When Sn4Mg2Sr3 [#12] is calculated with DFT (r2SCAN), the resistivity × MFP, worst axis is 105 ×10⁻¹⁶ Ω m².
We ran DFT (r2SCAN) on Pt3IrCa2Ge4 [#115] and found that its resistivity × MFP, worst axis is 68.2 ×10⁻¹⁶ Ω m².
When Fe2HoGe2 [#139] is calculated with DFT (r2SCAN), the resistivity × MFP, worst axis is 20.5 ×10⁻¹⁶ Ω m² and the degree of transport spin polarisation is 65 %.
We ran DFT (r2SCAN) on BiSc6As3P2 [#12] and found that its resistivity × MFP, worst axis is 54.8 ×10⁻¹⁶ Ω m².
When La3PSe2 [#12] is calculated with r²SCAN+rVV10, the resistivity × MFP, worst axis is 23.3 ×10⁻¹⁶ Ω m².
When Zn4Cu8Ba [#139] is calculated with DFT (r2SCAN), the resistivity × MFP, worst axis is 12.0 ×10⁻¹⁶ Ω m².
When GaPd5Mn2 [#55] is calculated with DFT (r2SCAN), the resistivity × MFP, worst axis is 19.0 ×10⁻¹⁶ Ω m² and the degree of transport spin polarisation is 63 %.
We ran DFT (r2SCAN) on Rh4Fe3V [#51] and found that its resistivity × MFP, worst axis is 18.6 ×10⁻¹⁶ Ω m² and its degree of transport spin polarisation is 37 %.
We ran DFT (r2SCAN) on InCuSc [#187] and found that its resistivity × MFP, worst axis is 17.3 ×10⁻¹⁶ Ω m².
When Mn3CaGe2 [#194] is calculated with DFT (r2SCAN), the resistivity × MFP, worst axis is 22.1 ×10⁻¹⁶ Ω m² and the degree of transport spin polarisation is 42 %.
When Sn2VNb5 [#115] is calculated with DFT (r2SCAN), the resistivity × MFP, worst axis is 24.0 ×10⁻¹⁶ Ω m².
When Pa2SrSe5 [#140] is calculated with r²SCAN+rVV10, the resistivity × MFP, worst axis is 260 ×10⁻¹⁶ Ω m² and the degree of transport spin polarisation is 100 %.
We ran DFT (r2SCAN) on Au4PdTi [#11] and found that its resistivity × MFP, worst axis is 31.8 ×10⁻¹⁶ Ω m².
We ran DFT (r2SCAN) on Hf4C3S [#166] and found that its resistivity × MFP, worst axis is 63.7 ×10⁻¹⁶ Ω m².
When AuZrSc [#63] is calculated with DFT (r2SCAN), the resistivity × MFP, worst axis is 26.2 ×10⁻¹⁶ Ω m².
We ran DFT (r2SCAN) on Co2CaBP [#107] and found that its resistivity × MFP, worst axis is 20.1 ×10⁻¹⁶ Ω m².
When Au9AgPt2 [#123] is calculated with DFT (r2SCAN), the resistivity × MFP, worst axis is 12.2 ×10⁻¹⁶ Ω m².
When Co2Pd4As3 [Amm2] is calculated with DFT (r2SCAN), the resistivity × MFP, worst axis is 39.2 ×10⁻¹⁶ Ω m².
We ran DFT (r2SCAN) on RhMg2Y [#63] and found that its resistivity × MFP, worst axis is 19.8 ×10⁻¹⁶ Ω m².
We ran DFT (r2SCAN) on Ga3Rh2Sc2Ge [#8] and found that its resistivity × MFP, worst axis is 19.5 ×10⁻¹⁶ Ω m².
When Ta4NiS8 [#194] is calculated with DFT (r2SCAN), the resistivity × MFP, worst axis is 151 ×10⁻¹⁶ Ω m² and the degree of transport spin polarisation is 19 %.
When Y2Au4Zn [C2/m] is calculated with DFT (r2SCAN), the resistivity × MFP, worst axis is 29.6 ×10⁻¹⁶ Ω m².
We ran DFT (r2SCAN) on Ga2AuCu2 [#12] and found that its resistivity × MFP, worst axis is 13.4 ×10⁻¹⁶ Ω m².
We ran DFT (r2SCAN) on GaSc2Y [#63] and found that its resistivity × MFP, worst axis is 65.6 ×10⁻¹⁶ Ω m² and its degree of transport spin polarisation is 35 %.
We ran DFT (r2SCAN) on CaSn5 [Immm] and found that its resistivity × MFP, worst axis is 22.9 ×10⁻¹⁶ Ω m².
We ran DFT (r2SCAN) on Pt7TiGe2 [#139] and found that its resistivity × MFP, worst axis is 27.2 ×10⁻¹⁶ Ω m².
When Al2GaIr2NiTi3 [#38] is calculated with DFT (r2SCAN), the resistivity × MFP, worst axis is 165 ×10⁻¹⁶ Ω m².
When SrNi2P4 [I4/mmm] is calculated with DFT (r2SCAN), the resistivity × MFP, worst axis is 23.5 ×10⁻¹⁶ Ω m².
We ran DFT (r2SCAN) on NiAs-type nickel bismuthide [#194] and found that its resistivity × MFP, worst axis is 11.5 ×10⁻¹⁶ Ω m².
When Hg2V3Br8 [C2/m] is calculated with r²SCAN+U+rVV10, the resistivity × MFP, worst axis is 979 ×10⁻¹⁶ Ω m² and the degree of transport spin polarisation is 80 %.
When Zn2Au2Ba [#139] is calculated with DFT (r2SCAN), the resistivity × MFP, worst axis is 23.5 ×10⁻¹⁶ Ω m².
When Pd3GeAs [#26] is calculated with DFT (r2SCAN), the resistivity × MFP, worst axis is 28.6 ×10⁻¹⁶ Ω m².